Computed values

barium yttrium oxide (Ba3Y4O9) [R32, #155], n-type conduction by r2SCAN + SOC => S at carrier concentration 1e+18 cm⁻³ and T = 900 K -748 μV/K, S at carrier concentration 1e+19 cm⁻³ and T = 900 K -550 μV/K, S at carrier concentration 1e+20 cm⁻³ and T = 900 K -353 μV/K, S at carrier concentration 1e+21 cm⁻³ and T = 900 K -158 μV/K